Calculations on Ge₂La₃Ni₃(110) [Cmcm] (7.8 Å thick) with optB88-vdW yield a work function of 2.6 eV. With SevenNet-0 (machine-learned potential), we obtain for AgIrO₆Pd₂ [R3] a formation energy of -0.4 eV per atom. With PBEsol, we obtain for As substituting for Si (site 2 of 3) in Ge2Si3 [I-4m2] (1 in 18) a substitution energy of 0.5 eV. Calculations on a neutral Fe-on-Ti antisite defect in Al₃FeSi₂Ti₃ [P31m] (27-site supercell) with LDA yield a density of states within about 0.4 eV of the Fermi level of 0.696 states/eV per atom, a spin polarisation near the Fermi level of -12.93 % and a largest spin moment on one atom of 2.003 μB. Calculations on a Sb-for-S substitution (site 2 of 3) in enargite (AsCu₃S₄) (1 out of 16) with PBEsol yield a substitution energy of 1.5 eV. With r2SCAN+rVV10, we obtain for Al₅Ni₄Ru(110) [P4/mmm] (6.2 Å thick) a work function of 4.9 eV. Calculations on a neutral vacant La site in La₂N₃Ru [Immm] (30-site supercell) with HSE06 yield a density of states within about 0.4 eV of the Fermi level of 0.390 states/eV per atom. Calculations on CuNiSiSr [R3m] with PBEsol yield a formation energy of -0.4 eV per atom. Calculations on a neutral vacant Ta site in LaN₄Ta₂ [Cmcm] (42-site supercell) with r2SCAN+SOC yield a density of states within about 0.4 eV of the Fermi level of 0.043 states/eV per atom. With r2SCAN, we obtain for BeCN₂ [I4̄2d] a volume of 9 Å³ per atom. With r2SCAN+D3(BJ), we obtain for a nanosheet of Co₂PdSe₁₂Ta₄ [C2/m] (1L nanosheet) a cleavage energy of 0.4 J/m². Calculations on Ta₂W(001) [I4/mmm] (14.6 Å thick) with EAM (force field) yield a surface energy of 2.5 J/m². Calculations on a S-for-O substitution in B₂CaO₆Si [R3̄] (4.17% S substitution) with HSE06 yield a calculated widest gap near the Fermi level of 5.981 eV and a calculated gap between filled and empty levels of 5.981 eV. Calculations on CuSr₂(010) [C2/m] (6.4 Å thick) with SevenNet-l3i5 (machine-learned potential) yield a surface energy of 0.3 J/m². Calculations on Na substituting for Mo in 2H-MoSe2 [P63/mmc] (1 in 8) with r2SCAN+D3(BJ) yield a lattice constant a of 3.344 Å, a lattice constant c of 13.03 Å, a mean distance from the doped site to its 6 nearest neighbours of 2.693 Å and a change in volume per atom of 2.732 %. With r2SCAN, we obtain for a neutral vacant Mn site in AgMn₂Pd₉ [P4/mmm] (48-atom host supercell, chemical potentials taken from the elemental phases) a formation energy of 2.8 eV. Calculations on AsBe₂Sb₃SiSn [P1] with LDA (remark: doubtful: it includes the strain energy of another functional's geometry) yield a formation energy of 0.0 eV per atom. With r2SCAN, we obtain for Ge₂NaPd₃ [Imma] a lattice constant a of 7.294 Å, a lattice constant b of 9.994 Å and a lattice constant c of 5.809 Å. Calculations on Ag₄Si(001) [P4̄2₁c] (8.6 Å thick) with r2SCAN yield a density of states within about 0.2 eV of the Fermi level of 0.316 states/eV per atom. Calculations on a Cu-for-Pd substitution (next to 7 Ga, 1 Hf and 6 Pd) in Ga₂HfPd₃ [P3̄m1] (1 out of 18) with r2SCAN+SOC (remark: doubtful: it includes the strain energy of another functional's geometry) yield a substitution energy of 1.2 eV. With HSE06, we obtain for AgCuLaY [P4mm] (remark: doubtful: it includes the strain energy of another functional's geometry) a formation energy of -0.2 eV per atom. With r2SCAN, we obtain for a Sb-for-Sn substitution in Nb₄Se₈Sn [F4̄3m] (1 out of 4) a lattice constant a of 10.68 Å, a mean distance from the doped site to its 4 nearest neighbours of 2.703 Å and a change in volume per atom of 0.805 %. Calculations on Ge₃OSe₅ [P1] with r2SCAN yield a formation energy of -0.4 eV per atom. With LDA, we obtain for F substituting for B in W2B [I4/mcm] (1 in 8) a density of states within about 0.4 eV of the Fermi level of 0.608 states/eV per atom.